DFT results

Crystal & Space group & Method & Lowest ω_opt(Γ) (< 0 if imaginary) [cm^-1] \\
\hline
AgBi2LaLi2 & P-3m1, trigonal & r2SCAN & 30.56 \\
BiCaIn2 & P4/mmm, tetragonal & PET-MAD-S 1.6 (machine-learned potential) & -37.96 \\
Pb3ZnSe2Te2 & Pmm2 & PET-OMAD-S (machine-learned potential) & 23.48 \\
Cd9Li & Pmmm & r2SCAN & 26.38 \\
NaTaF6 (sodium hexafluorotantalate) & P42/mcm, tetragonal & HSE06 & 30.26 \\
IrRu5TaTi & Pmm2, orthorhombic & PET-OMat-S (machine-learned potential) & 98.72 \\
Al4CuMo10Ni & I-42m, tetragonal & SevenNet-0 (machine-learned potential) & 73.50 \\
CuHfInPd & F-43m, cubic & SevenNet-0 (machine-learned potential) & 81.94 \\
As3Ca2Cr & P-1, triclinic & r2SCAN & 62.82 \\
Zr3NbSi2 & Cmcm & PET-OMAD-S (machine-learned potential) & 96.18 \\
AgPd2Sr2 & C2/c, monoclinic & PBEsol & 61.06 \\
Al2FeNi & P4/mmm, tetragonal & HSE06 & 198.5 \\